Within PBEsol on HSE06 geometries, the Ni interstitial in monoclinic hafnium oxide (defect charge +3, electron spin 1/2, point symmetry ~C1) is found to have a net spin on all the Hf atoms of 0.00 electrons, a net spin on all the Ni atoms of 0.64 electrons and a net spin on all the O atoms of 0.36 electrons.